Computed values

crystal & space group & system & theory & remark & result \\
\hline
low quartz (silicon(IV) oxide) & - & S$_{\mathrm{O}}$–Na$_{\mathrm{i}}$ center, charge -1 & r²SCAN & - & Bader charge of O (one atom 3.3 Å from the defect's centre) -1.64 e; Bader charge of O (one atom 3.5 Å from the defect's centre) -1.64 e; Bader charge of O (one atom 3.8 Å from the defect's centre) -1.64 e; Bader charge of O (one atom 4.1 Å from the defect's centre) -1.64 e; Bader charge of O (one atom 4.4 Å from the defect's centre) -1.65 e; Bader charge of Si (one atom 4.4 Å from the defect's centre) 3.03 e \\
Ru(0001) surface with a 1/4 ML p(2×2) oxygen adlayer in hcp hollow sites & - & surface O atom (bonded to 2 Ru, and to Si of the adsorbate; 0.6 Å above the adsorbate-free surface's top heavy atom) beside reacted SiCl4 (split into Cl2Si (on O and Ru) and 2 × Cl (on Ru)), coverage 0.99 per nm² & r2SCAN on r2SCAN+rVV10 geometries & other products may be lower & Bader charge of O (ground state) -1.31 e; Bader charge of O (with the core hole, counting its charge) -0.87 e \\
amorphous HfO$_{2}$ with a surface OH density of 6.7 nm⁻² & - & surface O atom (bonded to 2 H and Hf; donating an H bond to O; 0.1 Å below the adsorbate-free surface's top heavy atom) beside reacted SiCl4 (split into Cl3Si (on O) and Cl (on Hf)), coverage 0.84 per nm² & r2SCAN on r2SCAN+rVV10 geometries & one small patch, and a learned potential made the glass; other products may be lower & Bader charge of O (ground state) -1.31 e; Bader charge of O (with the core hole, counting its charge) -0.94 e \\
amorphous InGaZnO$_{4}$ with a surface OH density of 6.9 nm⁻² & - & surface O atom (bonded to Zn and 2 Ga, and to Zn of the adsorbate; 0.6 Å below the adsorbate-free surface's top heavy atom) beside the adsorbed product of the step O-H* + ZnEt2 → O-ZnEt* + C2H6, coverage 0.86 per nm² & r2SCAN on r2SCAN+rVV10 geometries & one small patch, and a learned potential made the glass; the surface is metastable, as it has a lower form; the product may have lower forms & Bader charge of O (ground state) -1.28 e; Bader charge of O (with the core hole, counting its charge) -0.80 e \\
amorphous Al$_{2}$O$_{3}$ with a surface OH density of 7.2 nm⁻² & - & surface O atom (bonded to 3 Al; accepting an H bond from O; 2.9 Å below the adsorbate-free surface's top heavy atom) beside intact adsorbed SiCl4, coverage 0.90 per nm² & r2SCAN on r2SCAN+rVV10 geometries & one small patch, and a learned potential made the glass; the surface is metastable, as it has a lower form; a bond of the surface opens & Bader charge of O (ground state) -1.64 e; Bader charge of O (with the core hole, counting its charge) -0.94 e \\
clean Mo(110) & - & O atom (in C4H10AlO; bonded to C and Al, and to 2 Mo of the surface) of reacted AlMe2(OiPr) (split into C4H10AlO (on Mo) and CH3 (on Mo)), coverage 0.89 per nm² & r2SCAN on r2SCAN+rVV10 geometries & other products may be lower & Bader charge of O (ground state) -1.35 e; Bader charge of O (with the core hole, counting its charge) -0.84 e; adsorbate's gain of Bader electrons with the core hole (which overstates the charge transfer) 0.63 \\
β-Ga2O3 & C2/m & Al on Ga's site next to interstitial Ga, charge +1, on the Ga site with 4 O at 1.84 to 1.87 Å, atom: O with 1 Al at 1.72 Å and 2 Ga at 1.85 to 1.92 Å, 1.7 Å from the defect & r²SCAN & - & Bader charge of O (ground state) -1.44 e; change in the Bader charge of O (from the perfect crystal) -0.14 e \\
HfZrO$_{4}$ (hafnium zirconate) & Pc & W$_{\mathrm{Hf}}$ center, polar orthorhombic phase, Hf and Zr in alternate (001) planes, charge +2, atom: O with 1 W at 1.84 Å, 1 Hf at 2.32 Å and 1 Zr at 2.39 Å, 1.8 Å from the defect & r²SCAN & - & Bader charge of O (ground state) -1.13 e; change in the Bader charge of O (from the perfect crystal) 0.19 e \\